First-principles data

## F2IK2Na (P4/mmm)
DFT-r2SCAN results
net magnetic moment: 0.00 μB/atom

## LiFeO2 (Pbcn)
r2SCAN+U results
net magnetic moment: 0.00 μB/atom

## O6RbScSe2 (P6_3mc)
DFT-r2SCAN results
net magnetic moment: 0.00 μB/atom

## CrH2Li (P4/nmm)
DFT-r2SCAN results
net magnetic moment: 0.00 μB/atom

## FeSi2U (P2_1/m)
DFT-PBE results
net magnetic moment: 0.43 μB/atom

## Cl4Cu2Pd (C2/m)
r2SCAN+rVV10 results
net magnetic moment: 0.00 μB/atom

## Cs4Au3Cl (Im-3m)
DFT-PBE results
net magnetic moment: 0.00 μB/atom

## As4MnSi2Zn (Pmc2_1)
DFT-r2SCAN results
net magnetic moment: 0.00 μB/atom

## RbLaNb2O7 (P4/mmm)
DFT-r2SCAN results
net magnetic moment: 0.00 μB/atom

## LaOsP (P4/nmm)
DFT-PBE results
net magnetic moment: 0.00 μB/atom

## Li5NaSb3Y (P6_3mc)
DFT-HSE06 results
net magnetic moment: 0.00 μB/atom

## Mn2O6PtTi (R3)
r2SCAN+U results
net magnetic moment: 0.00 μB/atom

## Ag2AuGd6 (P-62m)
DFT-r2SCAN results
net magnetic moment: 5.59 μB/atom

## lithium hexahydridoplatinate(IV) (Fm-3m)
DFT-PBEsol results
net magnetic moment: 0.00 μB/atom

## vanadium dioxyfluoride (Cc)
DFT-r2SCAN results
net magnetic moment: 0.00 μB/atom

## K2Co(CO3)2 (I-42d)
r2SCAN+rVV10 results
net magnetic moment: 0.00 μB/atom